Simulation summary

bare TiC(100), reaction Ru(tmm)(CO)3 → C7H5O3Ru* + H* (by C-H scission; Ru(tmm)(CO)3 = tricarbonyl(trimethylenemethane)ruthenium), 1.21 nm² cell, gas at 10 Pa
functional: transition-state theory on r²SCAN+rVV10
remark: this method missed its lab check on sticking probabilities; a lower, reacted state exists; with estimated vibrations
log10 of the prefactor of the reaction from the adsorbed state in s⁻¹ at 250 °C: 12.6
log10(k/s⁻¹) from the adsorbed state at 250 °C: -2.7

hydroxylated SiO2(101) in the α-cristobalite phase with 4.9 single (Q³) silanol sites per nm², reaction O-H* + Hf(NEtMe)4 → O-Hf(NEtMe)3* + HNEtMe (Hf(NEtMe)4 = tetrakis(ethylmethylamido)hafnium), 1.63 nm² periodic slab, gas held at 10 Pa
functional: transition-state theory on HSE06-D3(BJ)//r²SCAN+rVV10
remark: r2SCAN+rVV10 missed its lab check on sticking probabilities; an upper limit; no saddle was found
log₁₀ of the net reaction rate per surface site (s⁻¹) at 150 °C, side reactions ignored: 4.1
log₁₀ of the net reaction rate per surface site (s⁻¹) at 250 °C, side reactions ignored: 4.1
log₁₀ of the net reaction rate per surface site (s⁻¹) at 350 °C, side reactions ignored: 4.0
log₁₀ of the net reaction rate per surface site (s⁻¹) at 450 °C, side reactions ignored: 4.0

pristine W(110), reaction [C5H4N]* + Mo(cht)(CO)3 → [C5H4N]Mo(cht)(CO)2* + CO (Mo(cht)(CO)3 = tricarbonyl(cycloheptatriene)molybdenum) at a full inhibitor layer of pyridine (bound by pyridine → C5H4N* + ½ H2; 4.7 per nm²), 1.48 nm² supercell
functional: r²SCAN+rVV10
remark: not checked against measurements; a spectator ligand has slipped on or left its metal
energy of the adsorbed products relative to the separated reactants: 1.61 eV
overall energy change of reaction from isolated reactants to isolated products: 1.74 eV

amorphous HfO2 with 6.7 OH/nm², reaction [C6H4FN]H* + Hf(NMe2)4 → [C6H4FN]Hf(NMe2)3* + HNMe2 (Hf(NMe2)4 = tetrakis(dimethylamido)hafnium) at a full inhibitor layer of FC6H4NH2 (bound by FC6H4NH2 + OH* → C6H5NF* + H2O; 3.3 per nm²), 1.19 nm² supercell
functional: ωB97M-V//r²SCAN+rVV10
remark: not checked against measurements; an unconfirmed saddle; one patch of a glass that a learned potential made; other bonds change too
transition-state level, with the zero of energy at the separated reactants: 0.39 eV
activation energy Ea referenced to the adsorbed state: 1.33 eV

bare TiN(100) slab, reaction MoCl5 → MoCl4* + Cl* at a full inhibitor layer of octylphosphonic acid (bound by OctPO3H2 → PC8H18O3* + ½ H2; 5.0 per nm²), less one molecule per cell,, 1.78 nm² periodic slab, gas held at 10 Pa
functional: transition-state theory on r²SCAN+rVV10
remark: not checked against measurements; a product has no bond to the surface, and might desorb; an unconfirmed saddle; each molecule is taken to wait as the bound ion; the adsorbed precursor is ionized, so this holds only at about one per cell; the product can fall back, so it assumes a further step that takes 1 s; with estimated vibrations
log₁₀ of the net reaction rate per surface site (s⁻¹) at 250 °C, side reactions ignored: 3.1
log₁₀ of the net reaction rate per surface site (s⁻¹) at 400 °C, side reactions ignored: 0.0
log₁₀ of the net reaction rate per surface site (s⁻¹) at 550 °C, side reactions ignored: -2.7

wurtzite CoO(0001) with 5.7 bridging OH per nm² (a model of cobalt's native oxide), carrying the product of RuCp2 → C10H9Ru* + H* (by C-H scission, and then H2O leaves to the gas, taking the surface's OH with it), H2 adsorbed, 1.40 nm² supercell
functional: HSE06-D3(BJ)//r²SCAN+rVV10
remark: not checked against measurements; the precursor's own reaction is doubtful
energy change on adsorption of the intact molecule (negative if bound): -0.13 eV

β-Si3N4(0001) with 6.0 OH and 6.0 NH per nm², carrying the product of O-H* + RuCp2 → O-Ru(C5H5)* + CpH, H2 adsorbed, 1.50 nm² periodic slab, gas held at 10 Pa
functional: transition-state theory on rev-vdW-DF2//r²SCAN+rVV10
remark: not checked against measurements; the slab has a lower form
log10 of the equilibrium fractional coverage by the intact molecule at 250 °C, ignoring reactions: -6.2

pristine Ru(0001), reaction C7H18NSi* + H2O → SiMe3(NEt2) + OH* at a full inhibitor layer of (diethylamino)trimethylsilane (bound by SiMe3(NEt2) → SiC7H18N* + ½ H2; 1.9 per nm²), 1.57 nm² periodic slab, gas held at 10 Pa
functional: transition-state theory on r²SCAN+rVV10
remark: this method missed its lab check on layers' densities and losses; includes a rearrangement of the surface
Arrhenius activation energy of the reaction from the adsorbed state at 250 °C: 0.52 eV
log10 of the prefactor of the reaction from the adsorbed state in s⁻¹ at 250 °C: 11.8
log10(k/s⁻¹) from the adsorbed state at 250 °C: 6.8

amorphous WO3 with 4.1 OH per nm² (a model of tungsten's native oxide), reaction C5H13O2Si* + H2 → C5H14O2Si + H* at a full inhibitor layer of trimethoxy(propyl)silane (bound by Si(nPr)(OMe)3 + H* → SiC5H13O2* + CH4O; 2.0 per nm²), 1.46 nm² cell, gas at 10 Pa
functional: transition-state theory on optB88-vdW//r²SCAN+rVV10
remark: r2SCAN+rVV10 missed its lab check on layers' densities and losses; one patch of a glass that a learned potential made; the saddle covers only part of the step; with estimated vibrations
log₁₀ of the net reaction rate per surface site (s⁻¹) at 150 °C, side reactions ignored: -27.3
log₁₀ of the net reaction rate per surface site (s⁻¹) at 250 °C, side reactions ignored: -21.6
log₁₀ of the net reaction rate per surface site (s⁻¹) at 350 °C, side reactions ignored: -17.7
log₁₀ of the net reaction rate per surface site (s⁻¹) at 450 °C, side reactions ignored: -14.9

pristine Cu(111), reaction CoCp(CO)2 → Co(C5H5)(CO)* + CO* (CoCp(CO)2 = dicarbonyl(cyclopentadienyl)cobalt) at a full inhibitor layer of butanethiol (bound by BuSH → C4H9S* + ½ H2; 6.1 per nm²), less one molecule per cell,, 1.48 nm² supercell
functional: r²SCAN+rVV10
transition-state Bader charge of the reacting Co atom: 0.50 e
transition-state Bader charge of the reacting C atom: 0.90 e

amorphous Al2O3 with 7.2 OH/nm², WCl5 adsorbed on a full inhibitor layer of bis(dimethylamino)dimethylsilane (bound by SiMe2(NMe2)2 + H* → SiC4H12N* + C2H7N; 1.8 per nm²), 1.11 nm² supercell
functional: transition-state theory on HSE06-D3(BJ)//r²SCAN+rVV10
remark: not checked against measurements; it binds more strongly between the inhibitors; one patch of a glass that a learned potential made; rates may be too high at low temperature; the slab has a lower form; with estimated vibrations
Arrhenius E_des for intact molecular desorption at 400 °C: 1.05 eV
log10 k_des (k_des in s⁻¹) for desorption of the intact molecule at 250 °C: 8.5
log10 k_des (k_des in s⁻¹) for desorption of the intact molecule at 400 °C: 10.8
log10 k_des (k_des in s⁻¹) for desorption of the intact molecule at 550 °C: 12.2

clean Mo(110) against amorphous Al2O3 bearing 7.2 F/nm², initial uptake of MoCl5 with no inhibitor, gas-phase precursor at a pressure of 10 Pa
functional: transition-state theory on r²SCAN+rVV10 (no better than guessing on published processes)
remark: this method missed its lab check on sticking probabilities; first steps on ideal surfaces, not a film's selectivity; one patch of a glass that a learned potential made; the limits are for a further step that takes 1 s or no time; the slab has a lower form; this approach missed its lab check on selectivity; uptake on Mo(110) may be too high; uptake on fluorinated Al2O3 may be too low
lower bound of log₁₀(rA/rB) with A = Mo(110) and B = fluorinated Al2O3 at 250 °C: 0.0
lower bound of log₁₀(rA/rB) with A = Mo(110) and B = fluorinated Al2O3 at 400 °C: 0.0
lower bound of log₁₀(rA/rB) with A = Mo(110) and B = fluorinated Al2O3 at 550 °C: 0.0
upper bound on log10 of the ratio of the uptake rate on Mo(110) to that on fluorinated Al2O3 at 250 °C: 7.8
upper bound on log10 of the ratio of the uptake rate on Mo(110) to that on fluorinated Al2O3 at 400 °C: 10.2
upper bound on log10 of the ratio of the uptake rate on Mo(110) to that on fluorinated Al2O3 at 550 °C: 11.7

Si(100)-2×1 fully covered by H–Si–Si–NH2 dimers with the same orientation along the row, reaction N-H* + RuCp2 → N-Ru(C5H5)* + CpH (RuCp2 = bis(cyclopentadienyl)ruthenium), 1.18 nm² supercell
functional: r²SCAN+rVV10
remark: not checked against measurements
energy of the adsorbed products relative to the separated reactants: 1.05 eV
overall energy change of reaction from isolated reactants to isolated products: 2.58 eV
net reaction energy with reactants and products at infinite separation and the surface annealed: 1.61 eV
by-product desorption energy: 1.53 eV

bare Mo(110), MoCl5 adsorbed on a full inhibitor layer of octylphosphonic acid (bound by OctPO3H2 → PC8H18O3* + ½ H2; 5.9 per nm²), less one molecule per cell,, 1.54 nm² cell, gas at 10 Pa
functional: transition-state theory on optB88-vdW//r²SCAN+rVV10
remark: not checked against measurements; each molecule is taken to wait as the bound ion; the adsorbed precursor is ionized, so this holds only at about one per cell; the reference layer relaxed to a lower form; with estimated vibrations
log10 of the equilibrium fractional coverage by the intact molecule at 400 °C, ignoring reactions: -1.5

pristine Co(0001), reaction CCTBA → C12H9Co2O6* + H* (by C-H scission; CCTBA = dicobalt hexacarbonyl tert-butylacetylene), 1.47 nm² periodic slab, gas held at 10 Pa
functional: transition-state theory on rev-vdW-DF2//r²SCAN+rVV10
remark: this method missed its lab check on sticking probabilities; with estimated vibrations
Arrhenius activation energy of the reaction from the adsorbed state at 250 °C: 0.17 eV
log10(k/s⁻¹) from the adsorbed state at 250 °C: 11.4
log10 of the reverse rate constant in s⁻¹ at 250 °C: 5.7
base-10 logarithm of the reactive sticking coefficient, 250 °C: 0.0

Si0.5Ge0.5(100), with OH on each dimer's Si and H on its Ge, on alternate sides of the row, HfCl4 adsorbed on a full inhibitor layer of (dimethylamino)trimethylsilane (bound by SiMe3(NMe2) + H* → SiC3H9* + C2H7N; 3.3 per nm²), less one molecule per cell,, 1.22 nm² cell, gas at 10 Pa
functional: transition-state theory on rev-vdW-DF2//r²SCAN+rVV10
remark: not checked against measurements; one random arrangement of the alloy; with estimated vibrations
log10 of the equilibrium fractional coverage by the intact molecule at 250 °C, ignoring reactions: -5.3